Calculated properties

PET-MAD-S 1.6 (machine-learned potential) run on TiMo3Ga2C2 (No. 156) finished: shear modulus (Hill average) = 79.33 GPa, Young's modulus (Hill average) = 204.3 GPa, elastic constant C11 = 243.4 GPa, elastic constant C12 = 95.47 GPa, elastic constant C13 = 132.2 GPa, elastic constant C33 = 238.1 GPa
PBEsol run on Fe3Ge (No. 221) finished: lattice constant a = 3.582 Å [experiment: a = 3.66 Å (cubic L1_2 (ε1))]